Calculated properties

| Crystal | Case | Theory | Remark | Calculated zone-center band gap of the transition-state supercell [eV] | Calculated zone-center band gap of the reacted supercell [eV] |
|---|---|---|---|---|---|
| a-In2O3 | reaction In-O + NH3 → In-NH2 + H-O of one molecule with one In-O bond, one representative bond of length 2.24 Å between the attacked In (bound to 6 O) and the departing O (bound to 4 In, at 99°, 100° and 103° to the bond) | PBE0-D3(BJ) on r2SCAN+rVV10 geometries | a learned potential made the glass; the attacked bond doesn't fully break | 2.40 | 2.65 |